Simulation summary

Ni3O4 (space group I41/amd), N substitutional on O (NO), substituted fraction x = 1/16 by DFT (PBEsol) (remark: doubtful) => near-Fermi-level density of states (DOS, window half-width ≈ 0.4 eV) 0.504 states/eV per atom, spin polarization around the Fermi energy -59.73 %, M_tot per cell 1.013 Bohr magnetons, maximum site-projected spin moment 1.106 Bohr magnetons
HfPt6Cu (space group P4/mmm) by HSE03 => near-Fermi-level density of states (DOS, window half-width ≈ 0.4 eV) 0.648 states/eV per atom
Sc3RuCoGa4 (space group P3), Cd substitutional on Ga (CdGa) (4-fold site), substituted fraction x = 1/12 by r2SCAN+rVV10 => near-Fermi-level density of states (DOS, window half-width ≈ 0.4 eV) 0.534 states/eV per atom
L12 Pt3In (space group Pm-3m) by DFT (LDA) => near-Fermi-level density of states (DOS, window half-width ≈ 0.4 eV) 0.651 states/eV per atom
Sr4PtPd5P6 (space group Immm), neutral Pd monovacancy (VPd) (site 3 of 3), periodic cell with 32 atoms by DFT (r2SCAN) => near-Fermi-level density of states (DOS, window half-width ≈ 0.4 eV) 0.339 states/eV per atom
WC-type molybdenum mononitride, Sc substitutional on Mo (ScMo), dopant: Sc, 25% by HSE12s => near-Fermi-level density of states (DOS, window half-width ≈ 0.4 eV) 0.192 states/eV per atom
LaPd4P2 (space group P42/mnm) by r2SCAN+SOC => near-Fermi-level density of states (DOS, window half-width ≈ 0.4 eV) 0.581 states/eV per atom
SrCuGe (space group P63/mmc) by DFT (PBEsol) => near-Fermi-level density of states (DOS, window half-width ≈ 0.4 eV) 0.688 states/eV per atom
Ir7Rh3 (space group P-1) by HSEsol => near-Fermi-level density of states (DOS, window half-width ≈ 0.4 eV) 0.751 states/eV per atom
Hf3Se4Te2 (space group P3m1), neutral Se monovacancy (VSe) (site 1 of 4), periodic cell with 36 atoms by HSE06+D3(BJ) => near-Fermi-level density of states (DOS, window half-width ≈ 0.4 eV) 0.177 states/eV per atom
Heusler FeCo2Ga, Nb substitutional on Fe (NbFe), substituted fraction x = 1/8 by DFT (PBEsol) (remark: doubtful: the average over energy may be far from the value at the Fermi level itself, and can even change the other way) => near-Fermi-level density of states (DOS, window half-width ≈ 0.4 eV) 0.520 states/eV per atom, spin polarization around the Fermi energy -12.14 %
Hf2Ti6C5 (space group Cm) by DFT (PBEsol) => near-Fermi-level density of states (DOS, window half-width ≈ 0.4 eV) 0.491 states/eV per atom
Y2Pd12BiSb (space group I4/mmm) by DFT (r2SCAN) => near-Fermi-level density of states (DOS, window half-width ≈ 0.4 eV) 0.423 states/eV per atom, energy relative to the composition-weighted average of YPd6Sb and YPd6Bi in their P4/mmm forms 0.044 meV per atom
AgGa6Sn (space group P4/mmm), neutral Sn monovacancy (VSn), periodic cell with 32 atoms by AM05 => near-Fermi-level density of states (DOS, window half-width ≈ 0.4 eV) 0.392 states/eV per atom
Y6SiAs2Se3 (space group C2/m) by mTASK => near-Fermi-level density of states (DOS, window half-width ≈ 0.4 eV) 0.245 states/eV per atom
V4In2CN (space group P-3m1), Si substitutional on C (Si_C), substituted fraction x = 1/4 by HSEsol => near-Fermi-level density of states (DOS, window half-width ≈ 0.4 eV) 0.434 states/eV per atom